Simulation summary

We ran PBEsol on a (110) slab of cubic GaMn3 (space group Fm-3m, no. 225) (4.0 Å film) (remark: not the ground state; doubtful: the cells may be in different spin or electronic states, so their differences needn't come from the stated change) and found that its density of states within about 0.2 eV of the Fermi level is 0.988 states/eV per atom.

We ran rSCAN on CsCl-type LiAg (space group Pm-3m) and found that its density of states within about 0.2 eV of the Fermi level is 0.278 states/eV per atom and its mean Fermi velocity is 10.73 10⁵ m/s.

We ran r²SCAN on orthorhombic ordered W0.8Mo0.2 (space group Fmmm, no. 69) and found that its density of states within about 0.2 eV of the Fermi level is 0.419 states/eV per atom.

When trigonal In2CO (space group P3m1, no. 156) is calculated with PBEsol, the density of states within about 0.2 eV of the Fermi level is 0.200 states/eV per atom.